Simulation summary

[rev-vdW-DF2] SiH3Cl(a) → SiH3(a) + Cl(a) on Si-terminated Mo3Si(110) predosed to a coverage of 17.0 O atoms/nm², 1.35 nm² surface supercell (remark: the layer has a lower arrangement that the search missed; the barrier may be too high, as the path starts above the reactants' lowest state; the surface itself rearranges; counts from the reactant's rearranged layer; the top may be too high, as its layer is in a higher form than the reactant's; the search may have missed a lower arrangement of the layer; may include a further rebuilding of the surface): Si-Cl distance in the transition state (breaking bond) = 2.42 Å, magnitude of the transition state's imaginary frequency (rigid slab) = 151 cm-1, net Bader charge on the adsorbate in the transition state = -0.08 e, zero-point correction to the forward barrier = 0.00 eV